Computed values

| compound | case | method | remark | isotropic component of the boron-11 hyperfine interaction [MHz] | b(¹¹B) (A∥ = a + 2b) [MHz] |
|---|---|---|---|---|---|
| hexagonal BN | C substitutional on B next to a Mg substitutional on B (C_B–Mg_B), at the measured lattice, charge -1, spin 1/2, about C1 symmetry, nucleus: B with 3 N at 1.43 to 1.44 Å, 2.47 Å from the atom with the most spin | r2SCAN on HSE06 geometries | this charge is never the stable one; in a test radical the isotropic part was over 25% off the all-electron value | 3.10 | 1.39 |